crystal & case & functional & remark & result \\
\hline
Rh thermal ALD on Rh(111) (precursor: RhCp(1,3-butadiene), reactant: H2) & doses: 10 Pa for 2 s then 100 Pa for 10 s, with 5 s purges & a mean-field microkinetic model on RPBE//rev-vdW-DF2 (worse than guessing on published processes) & this model missed its lab check; the precursor already loosens a ligand as it lands; the model has no sink for the precursor's carbon, so any that stays limits growth & lowest temperature of the ALD window (scanned from 50 to 400 °C) 50 °C \\
thermal ALD Ru on Ru(0001), pulse sequence RuCl4 → CH3CH2I → H2 & doses: 10 Pa for 2 s then 100 Pa for 10 s then 100 Pa for 10 s, with 5 s purges & a mean-field microkinetic model on rev-vdW-DF2 (worse than guessing on published processes) & this model missed its lab check; rests on which adsorbates are assumed to crowd each other; by-products leave only because the model's crowding weakens their binding & lowest temperature of the ALD window (scanned from 50 to 400 °C) 175 °C; highest temperature of the ALD window (scanned from 50 to 400 °C) 225 °C \\